First-principles data

ZnGaScO4 [R3m] by DFT (PBE) → density 4.971 g/cm3, ⟨d_NN⟩ 1.987 angstrom, a-axis lattice constant 3.307 angstrom, c lattice constant 25.83 angstrom, average distance from the Sc site to its 6 nearest neighbors 2.157 angstrom
SnZrSr2O6 [P4mm] by DFT (PBEsol) → density 5.797 g/cm3, ⟨d_NN⟩ 2.204 angstrom, a-axis lattice constant 4.111 angstrom, c lattice constant 8.155 angstrom, d_min(Sn–any atom) 2.012 angstrom
Al3B5N8 [Imm2], P = 3 GPa by PBE+D3(BJ) → density 2.986 g/cm3, ⟨d_NN⟩ 1.575 angstrom, shortest bond length from Al to its first coordination sphere 1.686 angstrom, first-shell Al bond distance (max.) 1.773 angstrom, relative change in volume ΔV/V_0 -17.83 %
Ru2CSi [P2_1] by DFT (PBEsol) → density 8.476 g/cm3, ⟨d_NN⟩ 2.092 angstrom, a-axis lattice constant 4.445 angstrom, lattice constant b 4.597 angstrom, c lattice constant 4.698 angstrom, angle between the a and c axes of the conventional cell 98.61 °
Ga2PAs [P213] by DFT (PBE) → density 4.966 g/cm3, ⟨d_NN⟩ 2.394 angstrom, a-axis lattice constant 6.897 angstrom, average distance from the Ga site to its 4 nearest neighbors 2.466 angstrom
AlTa [P-6m2] by DFT (PBE) → density 9.993 g/cm3, ⟨d_NN⟩ 2.869 angstrom, a-axis lattice constant 2.936 angstrom, c lattice constant 4.629 angstrom, average distance from the Ta site to its 12 nearest neighbors 2.902 angstrom
TiHfSe4 [R-3m] by DFT (PBEsol) → density 7.538 g/cm3, ⟨d_NN⟩ 2.598 angstrom, a-axis lattice constant 4.865 angstrom, c lattice constant 17.48 angstrom, average Se-site bond length (first coordination sphere) 2.964 angstrom
LuYO3 [I4/mcm] by DFT (PBEsol) → density 7.752 g/cm3, ⟨d_NN⟩ 2.161 angstrom, a-axis lattice constant 5.720 angstrom, c lattice constant 8.168 angstrom, average distance from the Y site to its 4 nearest neighbors 2.398 angstrom
La2FeZrS6 [Fm-3m] by DFT (PBEsol) → density 5.172 g/cm3, ⟨d_NN⟩ 2.430 angstrom, a-axis lattice constant 9.255 angstrom, average distance from the Zr site to its 6 nearest neighbors 2.439 angstrom
VSc3KP4 [P-43m], -2.4% (001) biaxial strain by DFT-LDA → density 2.547 g/cm3, ⟨d_NN⟩ 2.454 angstrom, shortest bond length from Sc to its first coordination sphere 2.545 angstrom, first-shell Sc bond distance (max.) 2.549 angstrom, strain perpendicular to the (001) plane 2.880 %
PNbO4 [Cmmm] by DFT-LDA → density 5.635 g/cm3, ⟨d_NN⟩ 1.749 angstrom, a-axis lattice constant 6.446 angstrom, lattice constant b 6.483 angstrom, c lattice constant 2.650 angstrom, average distance from the P site to its 6 nearest neighbors 1.714 angstrom
CrWN2 [P-3m1] by DFT (PBE) → density 11.84 g/cm3, ⟨d_NN⟩ 2.085 angstrom, a-axis lattice constant 2.803 angstrom, c lattice constant 5.438 angstrom, average distance from the Cr site to its 6 nearest neighbors 2.055 angstrom